First-principles data

Ge₃As₂P (space group C2/m), hole transport by r²SCAN with spin–orbit coupling (remark: The undoped crystal's own electrons and holes change the coefficient by 10 μV/K or more up to 10¹⁸ per cm³ at 600 K and up to 10¹⁹ at 900 K, and the second set's often at heavier doping and lower temperature too. Those values hang on the gap, and on giving electrons and holes the same relaxation time. r2SCAN usually makes a gap too narrow. HSE06 gives these bands a gap of 0.98 eV) → Seebeck coefficient (1e+18 cm⁻³ doping, 900 K) 95 uV/K, Seebeck coefficient (1e+19 cm⁻³ doping, 900 K) 356 uV/K, Seebeck coefficient (1e+20 cm⁻³ doping, 900 K) 198 uV/K, Seebeck coefficient (1e+21 cm⁻³ doping, 900 K) 50 uV/K
RbErO2 (space group R-3m), holes by HSE06 → Seebeck coefficient (1e+18 cm⁻³ doping, 900 K) 885 uV/K, Seebeck coefficient (1e+19 cm⁻³ doping, 900 K) 687 uV/K, Seebeck coefficient (1e+20 cm⁻³ doping, 900 K) 489 uV/K, Seebeck coefficient (1e+21 cm⁻³ doping, 900 K) 292 uV/K
La₃Si₆N₁₁ (space group P4bm), hole transport by r²SCAN with spin–orbit coupling → Seebeck coefficient (1e+18 cm⁻³ doping, 900 K) 686 uV/K, Seebeck coefficient (1e+19 cm⁻³ doping, 900 K) 488 uV/K, Seebeck coefficient (1e+20 cm⁻³ doping, 900 K) 291 uV/K, Seebeck coefficient (1e+21 cm⁻³ doping, 900 K) 107 uV/K
α-UO₂(OH)₂, CB electrons by r²SCAN with spin–orbit coupling (remark: The electrons are so heavy that they may hop rather than move in bands, which the calculation assumes) → Seebeck coefficient (1e+18 cm⁻³ doping, 900 K) -837 uV/K, Seebeck coefficient (1e+19 cm⁻³ doping, 900 K) -639 uV/K, Seebeck coefficient (1e+20 cm⁻³ doping, 900 K) -440 uV/K, Seebeck coefficient (1e+21 cm⁻³ doping, 900 K) -243 uV/K
CsNdO₂ (space group P6₃/mmc), CB electrons by HSE06 → Seebeck coefficient (1e+18 cm⁻³ doping, 900 K) -661 uV/K, Seebeck coefficient (1e+19 cm⁻³ doping, 900 K) -463 uV/K, Seebeck coefficient (1e+20 cm⁻³ doping, 900 K) -269 uV/K, Seebeck coefficient (1e+21 cm⁻³ doping, 900 K) -100 uV/K
P₂S₇ (space group P1̄), hole transport by HSE06 with spin–orbit coupling → Seebeck coefficient (1e+18 cm⁻³ doping, 900 K) 744 uV/K, Seebeck coefficient (1e+19 cm⁻³ doping, 900 K) 546 uV/K, Seebeck coefficient (1e+20 cm⁻³ doping, 900 K) 348 uV/K, Seebeck coefficient (1e+21 cm⁻³ doping, 900 K) 159 uV/K
BaCeO₃ (space group Imma), CB electrons by r²SCAN with spin–orbit coupling (remark: The electrons are so heavy that they may hop rather than move in bands, which the calculation assumes) → Seebeck coefficient (1e+18 cm⁻³ doping, 900 K) -1027 uV/K, Seebeck coefficient (1e+19 cm⁻³ doping, 900 K) -829 uV/K, Seebeck coefficient (1e+20 cm⁻³ doping, 900 K) -631 uV/K, Seebeck coefficient (1e+21 cm⁻³ doping, 900 K) -434 uV/K
BaSr₂CaSb₂O (space group I4mm), CB electrons by r²SCAN with spin–orbit coupling → Seebeck coefficient (1e+18 cm⁻³ doping, 900 K) -496 uV/K, Seebeck coefficient (1e+19 cm⁻³ doping, 900 K) -304 uV/K, Seebeck coefficient (1e+20 cm⁻³ doping, 900 K) -134 uV/K
SiSeS (space group Ima2), CB electrons by HSE06 with spin–orbit coupling → Seebeck coefficient (1e+18 cm⁻³ doping, 900 K) -641 uV/K, Seebeck coefficient (1e+19 cm⁻³ doping, 900 K) -443 uV/K, Seebeck coefficient (1e+20 cm⁻³ doping, 900 K) -250 uV/K, Seebeck coefficient (1e+21 cm⁻³ doping, 900 K) -97 uV/K
Cu₂WSe₄ (space group P4̄2m), hole transport by HSE06 with spin–orbit coupling → Seebeck coefficient (1e+18 cm⁻³ doping, 900 K) 734 uV/K, Seebeck coefficient (1e+19 cm⁻³ doping, 900 K) 536 uV/K, Seebeck coefficient (1e+20 cm⁻³ doping, 900 K) 340 uV/K, Seebeck coefficient (1e+21 cm⁻³ doping, 900 K) 156 uV/K
K2NiF4-type Rb₂CdCl₄, hole transport by r²SCAN with spin–orbit coupling → Seebeck coefficient (1e+18 cm⁻³ doping, 900 K) 806 uV/K, Seebeck coefficient (1e+19 cm⁻³ doping, 900 K) 607 uV/K, Seebeck coefficient (1e+20 cm⁻³ doping, 900 K) 409 uV/K, Seebeck coefficient (1e+21 cm⁻³ doping, 900 K) 212 uV/K
Ca₄Ta₂O₉ (space group P3̄c1), CB electrons by HSE06 with spin–orbit coupling (remark: The electrons are so heavy that they may hop rather than move in bands, which the calculation assumes) → Seebeck coefficient (1e+18 cm⁻³ doping, 900 K) -846 uV/K, Seebeck coefficient (1e+19 cm⁻³ doping, 900 K) -647 uV/K, Seebeck coefficient (1e+20 cm⁻³ doping, 900 K) -449 uV/K, Seebeck coefficient (1e+21 cm⁻³ doping, 900 K) -251 uV/K
ordered CdSnSb₁.₅As₀.₅ (space group C2), hole transport by r²SCAN with spin–orbit coupling (remark: The undoped crystal's own electrons and holes change the coefficient by 10 μV/K or more up to 10¹⁹ per cm³ at 300 K, up to 10¹⁹ at 600 K and up to 10²⁰ at 900 K, and the second set's often at heavier doping and lower temperature too. Those values, of which some even have their sign reversed, hang on the gap, and on giving electrons and holes the same relaxation time. r2SCAN usually makes a gap too narrow. HSE06 gives these bands a gap of 0.04 eV) → Seebeck coefficient (1e+18 cm⁻³ doping, 900 K) -82 uV/K, Seebeck coefficient (1e+19 cm⁻³ doping, 900 K) 1 uV/K, Seebeck coefficient (1e+20 cm⁻³ doping, 900 K) 179 uV/K, Seebeck coefficient (1e+21 cm⁻³ doping, 900 K) 85 uV/K
LaO(NO₃) (space group Pcca), CB electrons by HSE06 with spin–orbit coupling (remark: The electrons are so heavy that they may hop rather than move in bands, which the calculation assumes) → Seebeck coefficient (1e+18 cm⁻³ doping, 900 K) -844 uV/K, Seebeck coefficient (1e+19 cm⁻³ doping, 900 K) -645 uV/K, Seebeck coefficient (1e+20 cm⁻³ doping, 900 K) -446 uV/K, Seebeck coefficient (1e+21 cm⁻³ doping, 900 K) -247 uV/K
Sr₃Sc₂O₆ (space group I4/mmm), CB electrons by HSE06 with spin–orbit coupling → Seebeck coefficient (1e+18 cm⁻³ doping, 900 K) -655 uV/K, Seebeck coefficient (1e+19 cm⁻³ doping, 900 K) -457 uV/K, Seebeck coefficient (1e+20 cm⁻³ doping, 900 K) -259 uV/K, Seebeck coefficient (1e+21 cm⁻³ doping, 900 K) -75 uV/K
ZnInGaO4 (space group Cmcm), electrons by HSE06 with spin–orbit coupling → Seebeck coefficient (1e+18 cm⁻³ doping, 900 K) -456 uV/K, Seebeck coefficient (1e+19 cm⁻³ doping, 900 K) -262 uV/K, Seebeck coefficient (1e+20 cm⁻³ doping, 900 K) -100 uV/K
Ca3InP3 (space group Pnma), electrons by r²SCAN with spin–orbit coupling → Seebeck coefficient (1e+18 cm⁻³ doping, 900 K) -576 uV/K, Seebeck coefficient (1e+19 cm⁻³ doping, 900 K) -379 uV/K, Seebeck coefficient (1e+20 cm⁻³ doping, 900 K) -192 uV/K, Seebeck coefficient (1e+21 cm⁻³ doping, 900 K) -60 uV/K
Ba₃Ag₂S₄ (space group C2/m), CB electrons by r²SCAN with spin–orbit coupling → Seebeck coefficient (1e+18 cm⁻³ doping, 900 K) -614 uV/K, Seebeck coefficient (1e+19 cm⁻³ doping, 900 K) -418 uV/K, Seebeck coefficient (1e+20 cm⁻³ doping, 900 K) -235 uV/K, Seebeck coefficient (1e+21 cm⁻³ doping, 900 K) -87 uV/K
BaGa₂As₂O₇ (space group R32), hole transport by HSE06 with spin–orbit coupling → Seebeck coefficient (1e+18 cm⁻³ doping, 900 K) 840 uV/K, Seebeck coefficient (1e+19 cm⁻³ doping, 900 K) 642 uV/K, Seebeck coefficient (1e+20 cm⁻³ doping, 900 K) 443 uV/K, Seebeck coefficient (1e+21 cm⁻³ doping, 900 K) 247 uV/K
PON (space group Cc), hole transport by HSE06 with spin–orbit coupling → Seebeck coefficient (1e+18 cm⁻³ doping, 900 K) 761 uV/K, Seebeck coefficient (1e+19 cm⁻³ doping, 900 K) 562 uV/K, Seebeck coefficient (1e+20 cm⁻³ doping, 900 K) 367 uV/K, Seebeck coefficient (1e+21 cm⁻³ doping, 900 K) 188 uV/K
tetragonal perovskite BaTiO₃, hole transport by HSE06 with spin–orbit coupling → Seebeck coefficient (1e+18 cm⁻³ doping, 900 K) 758 uV/K, Seebeck coefficient (1e+19 cm⁻³ doping, 900 K) 559 uV/K, Seebeck coefficient (1e+20 cm⁻³ doping, 900 K) 362 uV/K, Seebeck coefficient (1e+21 cm⁻³ doping, 900 K) 173 uV/K
ZnHfO₃ (space group R3̄c), CB electrons by HSE06 with spin–orbit coupling → Seebeck coefficient (1e+18 cm⁻³ doping, 900 K) -523 uV/K, Seebeck coefficient (1e+19 cm⁻³ doping, 900 K) -327 uV/K, Seebeck coefficient (1e+20 cm⁻³ doping, 900 K) -148 uV/K
double perovskite Ba₂ZnWO₆, hole transport by r²SCAN with spin–orbit coupling → Seebeck coefficient (1e+18 cm⁻³ doping, 900 K) 854 uV/K, Seebeck coefficient (1e+19 cm⁻³ doping, 900 K) 655 uV/K, Seebeck coefficient (1e+20 cm⁻³ doping, 900 K) 457 uV/K, Seebeck coefficient (1e+21 cm⁻³ doping, 900 K) 261 uV/K
SnGe2F8 (space group C2/m), holes by HSE06 with spin–orbit coupling → Seebeck coefficient (1e+18 cm⁻³ doping, 900 K) 804 uV/K, Seebeck coefficient (1e+19 cm⁻³ doping, 900 K) 606 uV/K, Seebeck coefficient (1e+20 cm⁻³ doping, 900 K) 408 uV/K, Seebeck coefficient (1e+21 cm⁻³ doping, 900 K) 208 uV/K
Bi₂Si₂O₇ (space group C2/m), hole transport by HSE06 with spin–orbit coupling → Seebeck coefficient (1e+18 cm⁻³ doping, 900 K) 696 uV/K, Seebeck coefficient (1e+19 cm⁻³ doping, 900 K) 498 uV/K, Seebeck coefficient (1e+20 cm⁻³ doping, 900 K) 302 uV/K, Seebeck coefficient (1e+21 cm⁻³ doping, 900 K) 123 uV/K
BaSi(PO4)2 (space group C2/m), holes by HSE06 with spin–orbit coupling → Seebeck coefficient (1e+18 cm⁻³ doping, 900 K) 782 uV/K, Seebeck coefficient (1e+19 cm⁻³ doping, 900 K) 583 uV/K, Seebeck coefficient (1e+20 cm⁻³ doping, 900 K) 385 uV/K, Seebeck coefficient (1e+21 cm⁻³ doping, 900 K) 186 uV/K
ZnH₂Se₂O₈ (space group P2₁/c), hole transport by HSE06 with spin–orbit coupling (remark: The holes are so heavy that they may hop rather than move in bands, which the calculation assumes) → Seebeck coefficient (1e+18 cm⁻³ doping, 900 K) 845 uV/K, Seebeck coefficient (1e+19 cm⁻³ doping, 900 K) 647 uV/K, Seebeck coefficient (1e+20 cm⁻³ doping, 900 K) 448 uV/K, Seebeck coefficient (1e+21 cm⁻³ doping, 900 K) 252 uV/K
BaBi₂O₆ (space group Fddd), CB electrons by HSE06 with spin–orbit coupling → Seebeck coefficient (1e+18 cm⁻³ doping, 900 K) -538 uV/K, Seebeck coefficient (1e+19 cm⁻³ doping, 900 K) -342 uV/K, Seebeck coefficient (1e+20 cm⁻³ doping, 900 K) -160 uV/K
IrSe₂ (space group Pnma), CB electrons by HSE06 with spin–orbit coupling → Seebeck coefficient (1e+18 cm⁻³ doping, 900 K) 34 uV/K, Seebeck coefficient (1e+19 cm⁻³ doping, 900 K) 34 uV/K, Seebeck coefficient (1e+20 cm⁻³ doping, 900 K) 30 uV/K, Seebeck coefficient (1e+21 cm⁻³ doping, 900 K) -10 uV/K
Ba2LaSnS5 (space group Cmc21), holes by r²SCAN with spin–orbit coupling (remark: The undoped crystal's own electrons and holes change the coefficient by 10 μV/K or more up to 10²¹ per cm³ at 300 K, up to 10²¹ at 600 K and up to 10²¹ at 900 K, and the second set's often at heavier doping and lower temperature too. Those values, of which some even have their sign reversed, hang on the overlap, and on giving electrons and holes the same relaxation time. r2SCAN can close a real gap. HSE06 gives these bands no gap) → Seebeck coefficient (1e+18 cm⁻³ doping, 900 K) 6 uV/K, Seebeck coefficient (1e+19 cm⁻³ doping, 900 K) 5 uV/K, Seebeck coefficient (1e+20 cm⁻³ doping, 900 K) 4 uV/K, Seebeck coefficient (1e+21 cm⁻³ doping, 900 K) -6 uV/K
LaAlWO6 (space group P312), electrons by r²SCAN with spin–orbit coupling → Seebeck coefficient (1e+18 cm⁻³ doping, 900 K) -698 uV/K, Seebeck coefficient (1e+19 cm⁻³ doping, 900 K) -500 uV/K, Seebeck coefficient (1e+20 cm⁻³ doping, 900 K) -305 uV/K, Seebeck coefficient (1e+21 cm⁻³ doping, 900 K) -130 uV/K
AgAlSiO4 (space group I-4), holes by r²SCAN with spin–orbit coupling (remark: The holes are so heavy that they may hop rather than move in bands, which the calculation assumes) → Seebeck coefficient (1e+18 cm⁻³ doping, 900 K) 856 uV/K, Seebeck coefficient (1e+19 cm⁻³ doping, 900 K) 658 uV/K, Seebeck coefficient (1e+20 cm⁻³ doping, 900 K) 459 uV/K, Seebeck coefficient (1e+21 cm⁻³ doping, 900 K) 258 uV/K